Calculated properties

PBEsol on r2SCAN geometries predicts that Re on Ru's site in amorphous Ru70Ta30 (mean over sites) (remark: the same calculation in r2SCAN missed its lab check; a learned potential made the glass; sites were chosen for an easy hop of the host's atom) has a ΔQ relative to Ru self-diffusion (ΔE$_m$ − E$_b$, vacancy mechanism, E$_b$ > 0 for attraction) of 0.02 eV.

PBEsol on r2SCAN geometries gives substitutional Be on the Ru site in amorphous Ru$_{50}$Ti$_{50}$ (unweighted average over sites) (remark: the same calculation in r2SCAN missed its lab check; a learned potential made the glass; sites were chosen for an easy hop of the host's atom) a ΔQ relative to Ru self-diffusion (ΔE$_m$ − E$_b$, vacancy mechanism, E$_b$ > 0 for attraction) of 0.18 eV.